majindeite (Mg2Mo3O8) by DFT (LDA) (remark: doubtful: the cell's symmetry or starting geometry may have kept it from a lower structure) => density of states within about 0.4 eV of the Fermi level 0.085 states/eV per atom